Calculated properties

Q: What does r2SCAN meta-GGA give for FeCo5Al4 (space group P4/mmm, #123) (at 5 GPa)?
A: The magnetic moment is 0.6 μB/atom.

Task: estimate the r2SCAN meta-GGA result for GdNiPd3In (space group R3m).
Answer: magnetic moment 1.2 μB/atom

Q: What does r2SCAN meta-GGA give for FeNi (space group Pm-3m, #221)?
A: The magnetic moment is 1.9 μB/atom.
As measured, Fe0.5Ni0.5 (alloy, Fm-3m) has a saturation moment per atom of 1.56 μB (single crystal, 300 K, disordered, volume magnetization).

Q: What does DFT (PBEsol) give for Ni2Co3Ru5 (space group Amm2, #38) (Amm2 order with 60% unlike pairs)?
A: The magnetic moment is 0.3 μB/atom.

Task: estimate the DFT (PBEsol) result for CaTiBr5 (space group C2/c, #15).
Answer: magnetic moment 0.1 μB/atom

Q: What does HSEsol give for Mn6GaGe (space group P4/mmm, #123) (+1% biaxial strain in the (100) plane)?
A: The magnetic moment is 1.0 μB/atom.

Q: What does optPBE-vdW give for Mn2Pd3Ni (space group C2/m, #12) (-0.8% uniaxial strain along [010])?
A: The magnetic moment is 1.5 μB/atom.

Q: What does DFT (PBEsol) give for LaIrBiO6 (space group P-31c)?
A: The magnetic moment is 0.1 μB/atom.

Task: estimate the r2SCAN meta-GGA result for Y2Co6Al3B (space group P-6m2, #187) (-2% uniaxial strain along [0001]) (remark: doubtful).
Answer: magnetic moment 0.3 μB/atom

Task: estimate the DFT (PBEsol) result for Sr3Cu2Fe2O5S2 (space group I4/mmm) (+1% biaxial strain in the (001) plane).
Answer: magnetic moment 0.5 μB/atom

Q: What does BEEF-vdW give for tetragonal monostrontium ruthenate (space group I4/mcm, #140) (at 1.5 GPa)?
A: The magnetic moment is 0.4 μB/atom.
Experiment gives SrRuO3 (GdFeO3-type orthorhombic perovskite, Pnma) at ambient pressure a saturation moment per atom of 0.32 μB (approximate).

Task: estimate the DFT (PBEsol) result for La2Rh4FeP3 (space group P-4m2, #115).
Answer: magnetic moment 0.3 μB/atom

Q: What does TASK give for CoPd5 (space group R32, #155) (-2% biaxial strain in the (0001) plane)?
A: The magnetic moment is 0.7 μB/atom.

Task: estimate the PBEsol+SOC result for MoCu3Co2 (space group P-6m2).
Answer: magnetic moment 0.6 μB/atom

Task: estimate the DFT (PBEsol) result for BaSrCrSnO6 (space group F-43m, #216).
Answer: magnetic moment 0.2 μB/atom

Task: estimate the rSCAN result for TiVF6 (space group I4/mmm, #139).
Answer: magnetic moment 0.0 μB/atom